Task: estimate the r2SCAN meta-GGA result for FeRu3Si6 [Pbcn, #60].
Answer: formation energy -0.51 eV atom⁻¹

Q: What does r2SCAN meta-GGA give for BeB2O4 [Pc, #7]?
A: The mass per unit volume is 3.20 g/cm³, the energy relative to competing phases is 37 meV/atom and the cohesive energy is 6.60 eV atom⁻¹.

Task: estimate the r2SCAN meta-GGA result for Ta2ZnGa5(113) surface [P-4m2, #115].
Answer: surface energy σ 1.68 J/m^2

Q: What does HSE06 hybrid DFT give for Sr3Pb2Be4Ti4O17 [C2]?
A: The calculated lowest direct bandgap is 3.67 eV and the calculated band gap with SOC is 3.51 eV.